Computed values

At the r2SCAN meta-GGA level, BaNiO₃ (barium nickelate) in P6₃mc, #186 (remark: doubtful) shows a calculated minimum direct energy gap of 1.661 eV.

According to GLLB-SC, Mg2ZnHgSSe3 in Pm (at 2 GPa) has a calculated minimum direct energy gap of 1.957 eV.

At the PBE0 level, C6H10N4O in P-1 (at 1 GPa) shows a calculated minimum direct energy gap of 5.855 eV.

At the evGW0@PBEsol level, MgBi$_{2}$Te$_{4}$ in R$\bar{3}$m shows a calculated minimum direct energy gap of 1.105 eV.

At the revTPSS level, GaAl4AsSb4 in Imm2 (at 1 GPa) shows a calculated minimum direct energy gap of 0.762 eV.

According to HSE06 hybrid DFT, monteponite (CdO) (biaxially strained by +2% in the (110) plane) (remark: doubtful) has a calculated minimum direct energy gap of 2.031 eV. Experiment gives unstrained CdO (rock salt, Fm-3m) a smallest direct gap of 2.3 eV.

At the HSE06 hybrid DFT level, PdZnC$_{4}$N$_{4}$ in P4$_{2}$/mcm (under an applied pressure of 3 GPa) shows a calculated minimum direct energy gap of 5.383 eV.

According to rVV10, C2H6N10S2 in P-1 (at 3 GPa) has a calculated minimum direct energy gap of 1.898 eV.